Calculated properties

Q: What does r2SCAN meta-GGA give for BeCu2SnTe4 (I-4, tetragonal) ([100] axis strained uniaxially by -2.4%)?
A: The calculated minimum direct band gap is 0.399 eV.

Task: estimate the PET-MAD-S 1.6 (machine-learned potential) result for cubic Hf3N4 (I-43d, cubic) (remark: without LO-TO splitting).
Answer: highest phonon wavenumber at q = 0 (without LO–TO splitting) 670 cm^-1